First-principles data

At the PBEsol level, La2CoO4 [I4/mmm] (+2.4% biaxial strain in the (001) plane) shows a unit cell dimension a of 3.856 Å, a c-axis lattice parameter of 12.43 Å, a ρ of 7.201 g/cm^3, an avg. NN distance r_NN of 2.117 Å, a smallest first-neighbour distance of oxygen of 1.928 Å and a distance from O to its farthest first-shell neighbor of 2.308 Å.

At the PBE level, mercury zinc telluride (Hg2ZnTe3) [C2, no. 5] (+2% biaxial strain in the (001) plane) shows a unit cell dimension a of 7.669 Å, a cell parameter along the b axis of 5.014 Å, a c-axis lattice parameter of 10.23 Å, a ρ of 7.190 g/cm^3, an avg. NN distance r_NN of 2.716 Å and a smallest first-neighbour distance of zinc of 2.700 Å.

According to PBE, In4PAsSb2 [R3m, no. 160] has a unit cell dimension a of 4.493 Å, a c-axis lattice parameter of 44.16 Å, a ρ of 5.217 g/cm^3, an avg. NN distance r_NN of 2.695 Å, a smallest first-neighbour distance of phosphorus of 2.584 Å and a distance from P to its farthest first-shell neighbor of 2.697 Å.

According to rVV10, trigonal GST has a unit cell dimension a of 4.349 Å, a c-axis lattice parameter of 17.38 Å, a ρ of 5.990 g/cm^3, an avg. NN distance r_NN of 3.043 Å, a smallest first-neighbour distance of tellurium of 3.035 Å and a distance from Te to its farthest first-shell neighbor of 3.251 Å. Measurements on it find a = 4.22, c = 17.17 Å (HCP) and a density of 6.35 g/cm³ (trigonal, single crystal, X-ray density).

At the r2SCAN+D3(BJ) level, BeIBr [Ima2] (-3.6% biaxial strain in the (001) plane) shows a unit cell dimension a of 5.551 Å, a cell parameter along the b axis of 5.735 Å, a c-axis lattice parameter of 11.22 Å, a ρ of 4.015 g/cm^3, an avg. NN distance r_NN of 2.256 Å and a smallest first-neighbour distance of iodine of 2.405 Å.

According to PBE, vanadium nickel silicide (V5Ni4Si4) [I4/m, no. 87] has a unit cell dimension a of 9.650 Å and a c-axis lattice parameter of 3.471 Å.

According to PBEsol, manganese selenide [P6_3/mmc, no. 194] (remark: not the ground state) has a unit cell dimension a of 3.755 Å and a ρ of 6.472 g/cm^3. In experiments on MnSe (Fm-3m), the density is 5.55 g/cm³ (288 K).

At the PBE level, scheelite calcium tungstate shows a unit cell dimension a of 5.315 Å, a c-axis lattice parameter of 11.52 Å, a ρ of 5.875 g/cm^3, an avg. NN distance r_NN of 1.919 Å, a smallest first-neighbour distance of calcium of 2.470 Å and a distance from Ca to its farthest first-shell neighbor of 2.509 Å. When it is measured, a = 5.242, c = 11.372 Å (scheelite, 298 K, X-ray diffraction) and the density is 6 g/cm³ (scheelite, approximate).

At the PBEsol level, yttrium scandium aluminum nitride (YScAl2N4) [Pmm2, no. 25] shows a unit cell dimension a of 3.058 Å, a cell parameter along the b axis of 4.542 Å, a c-axis lattice parameter of 6.141 Å, a ρ of 4.747 g/cm^3 and an avg. NN distance r_NN of 2.099 Å.

According to PBE+U, Ba3VO4F [I4/mcm, no. 140] has a unit cell dimension a of 7.263 Å and a c-axis lattice parameter of 12.17 Å.

At the PBE level, GeSi2N4 [Pm, no. 6] (-2% uniaxial strain along [001]) shows a unit cell dimension a of 7.823 Å, a cell parameter along the b axis of 3.003 Å, a c-axis lattice parameter of 7.686 Å, a ρ of 3.883 g/cm^3, an avg. NN distance r_NN of 1.759 Å and a smallest first-neighbour distance of silicon of 1.734 Å.

At the PBEsol level, In4Te2SeS [Fmm2, no. 42] (-1% biaxial strain in the (010) plane) shows a unit cell dimension a of 6.812 Å, a cell parameter along the b axis of 11.46 Å, a c-axis lattice parameter of 11.38 Å, a ρ of 6.175 g/cm^3, an avg. NN distance r_NN of 2.811 Å and a smallest first-neighbour distance of selenium of 2.633 Å.

According to r2SCAN+D3(BJ), hafnium trichloride [P6_3/mcm, no. 193] (at 2 GPa) has a unit cell dimension a of 6.072 Å, a c-axis lattice parameter of 5.845 Å, a ρ of 5.070 g/cm^3, an avg. NN distance r_NN of 2.498 Å, a smallest first-neighbour distance of chlorine of 2.498 Å and a distance from Cl to its farthest first-shell neighbor of 2.498 Å.

At the PBEsol level, In2Ga2AlN5 [I-4m2] shows a unit cell dimension a of 3.288 Å, a c-axis lattice parameter of 23.48 Å, a ρ of 6.099 g/cm^3 and an avg. NN distance r_NN of 1.984 Å.

According to rev-vdW-DF2, GeBi3SbTe7 [P3m1] (-2.4% uniaxial strain along [11-20]) has a unit cell dimension a of 4.358 Å, a c-axis lattice parameter of 24.15 Å, a ρ of 7.274 g/cm^3, an avg. NN distance r_NN of 3.056 Å, a smallest first-neighbour distance of bismuth of 3.064 Å and a distance from Bi to its farthest first-shell neighbor of 3.271 Å.

At the PBE level, In5AlN4P2 [Cm, no. 8] (+3.6% uniaxial strain along [100]) shows a unit cell dimension a of 14.29 Å, a cell parameter along the b axis of 3.641 Å, a c-axis lattice parameter of 8.748 Å, a ρ of 5.468 g/cm^3, an avg. NN distance r_NN of 2.179 Å and a smallest first-neighbour distance of aluminum of 1.894 Å.

According to PBEsol, Y2NiAlO6 [R-3] (+1% biaxial strain in the (0001) plane) has a unit cell dimension a of 5.376 Å, a c-axis lattice parameter of 12.37 Å, a ρ of 5.785 g/cm^3, an avg. NN distance r_NN of 1.967 Å, a smallest first-neighbour distance of yttrium of 2.231 Å and a distance from Y to its farthest first-shell neighbor of 2.231 Å.

At the PBE+D3(BJ) level, NbPtS4 [C2/m] (at 1.5 GPa) shows a unit cell dimension a of 12.17 Å, a cell parameter along the b axis of 3.462 Å, a c-axis lattice parameter of 5.920 Å, a ρ of 6.332 g/cm^3, an avg. NN distance r_NN of 2.421 Å and a smallest first-neighbour distance of niobium of 2.446 Å.

At the PBEsol level, Cs2AuF4 [I4/mmm] shows a unit cell dimension a of 4.685 Å, a c-axis lattice parameter of 13.79 Å, a ρ of 5.911 g/cm^3, an avg. NN distance r_NN of 2.392 Å and a distance from Au to its farthest first-shell neighbor of 2.342 Å.

At the rev-vdW-DF2 level, GeGa2S4 [R-3m, no. 166] (at 8 GPa) shows a unit cell dimension a of 3.527 Å, a c-axis lattice parameter of 33.20 Å, a ρ of 4.740 g/cm^3, an avg. NN distance r_NN of 2.422 Å, a smallest first-neighbour distance of sulfur of 2.326 Å and a distance from S to its farthest first-shell neighbor of 2.621 Å.

According to PBE+D3(BJ), nevskite (bismuth monoselenide) [P-3m1, no. 164] has a unit cell dimension a of 4.221 Å, a c-axis lattice parameter of 22.64 Å, a ρ of 8.211 g/cm^3, an avg. NN distance r_NN of 2.935 Å and a shortest Bi nearest-neighbor distance of 2.871 Å. In experiments on it, a = 5.99 Å (298 K) and the density is 7.98 g/cm³.

According to r²SCAN, ordered W0.5Mo0.5O3 [P4/nmm, no. 129] (at 2.5 GPa) has a unit cell dimension a of 5.278 Å, a c-axis lattice parameter of 7.941 Å, a ρ of 5.641 g/cm^3, an avg. NN distance r_NN of 1.808 Å, a smallest first-neighbour distance of molybdenum of 1.720 Å and a distance from Mo to its farthest first-shell neighbor of 1.885 Å.

At the PBE level, the Sc-Fe-In-Al compound Sc4Fe2InAl [Pmmm, no. 47] (-1.2% biaxial strain in the (010) plane) shows a unit cell dimension a of 3.178 Å, a cell parameter along the b axis of 6.487 Å, a c-axis lattice parameter of 6.918 Å, a ρ of 5.045 g/cm^3, an avg. NN distance r_NN of 2.774 Å and a smallest first-neighbour distance of iron of 2.686 Å.

According to PBE, GeSiN2O [Cm, no. 8] has a unit cell dimension a of 5.688 Å, a cell parameter along the b axis of 9.199 Å, a c-axis lattice parameter of 5.047 Å, a ρ of 3.640 g/cm^3, an avg. NN distance r_NN of 1.730 Å and a conventional unit cell angle β of 90.52 °.